V5CrGe2 (P-4m2); r²SCAN; resistivity times mean free path along worst axis 18.6 ×10⁻¹⁶ Ω m²
La5GeTe4 (I4/m); r2SCAN+rVV10; electrons per atom (filled shells, La 5d) 2.1; electrons per atom (filled shells, La 4f) 0.2; band centre from the Fermi level (filled shells, La 4f) -2.05 eV; electrons per atom (filled shells, Ge 4s) 1.4; band centre from the Fermi level (filled shells, Ge 4s) -7.84 eV; electrons per atom (filled shells, Ge 4p) 3.0